Calculations on a Mo_Al center in α-Al2O3 (charge +1, spin 1, about C1 symmetry, nucleus: Al with 6 O at 1.85 to 1.98 Å, 3.55 Å from the atom with the most spin, mean of 2 alike) with r2SCAN on HSE06 geometries yield a ²⁷Al nuclear quadrupole coupling constant (NQCC) of 1.44 MHz and a spin-up minus spin-down electron count in the atom's Voronoi cell of 0.004 electrons. With DD-PBE0 on HSE06 geometries, we obtain for a Pt_Al center in aluminum nitride AlN (charge -2, spin 1/2, about C1 symmetry, nucleus: Al with 4 N at 1.80 to 1.91 Å, 3.0 Å from the atom with the most spin) a ²⁷Al nuclear quadrupole coupling constant (NQCC) of -6.82 MHz and a spin-up minus spin-down electron count in the atom's Voronoi cell of 0.011 electrons.